compound	symmetry	case	functional	remark	result	lab value
mercury cadmium sulfide (HgCd4S5)	R3m	-	DFT (r2SCAN)	-	magnetization M 0.00 Bohr magnetons per atom	-
CdHg2Te2S	P3m1	-	r2SCAN+rVV10	-	bulk modulus K 47 GPa	-
intermetallic Ba3Zn3Ga2	Cmcm	-	DFT (r2SCAN)	-	magnetization M 0.00 Bohr magnetons per atom	-
barium aluminum antimonide (Ba5Al2Sb6)	Pbam	-	r2SCAN+rVV10	-	rigidity modulus 22 GPa; E 55 GPa	-
YCu	Pm-3m	(211) surface	r2SCAN+rVV10	-	work function 3.16 eV	-
bismuth palladium sulfide (BiPdS)	P213	neutral missing Bi atom (VBi), Bi-rich limit	DFT (r2SCAN)	-	defect formation enthalpy ΔH_f 2.15 eV	-
α-GaF3	-	-	r2SCAN+U	-	rigidity modulus 51 GPa; E 109 GPa	-
barium vanadium sulfide (Ba2VS4)	Pnma	-	r2SCAN+rVV10	-	E_f -1.91 eV atom⁻¹	-
Rb2SiS3	C2/m	-	G0W0@r2SCAN (with r2SCAN's spin-orbit coupling added)	-	theoretical smallest direct gap from G0W0 with spin-orbit coupling 5.24 eV; smallest vertical gap minus band gap by single-shot GW including spin-orbit effects 0.08 eV	-
Zr5Sb3N(10-10) slab	P63/mcm	-	RPBE	on (10−10), next to Zr	RPBE dissociative adsorption energy of H2 (adjacent fragments) -0.86 eV	-
B1 ZnS	-	-	DFT (r2SCAN)	-	E_f -0.67 eV atom⁻¹	ZnS (sphalerite, F-43m): formation enthalpy -206 kJ/mol (298 K)
PtCd8Hg7Te8S8	P1	-	hybrid DFT (HSE06)	-	theoretical E_g 0.29 eV	-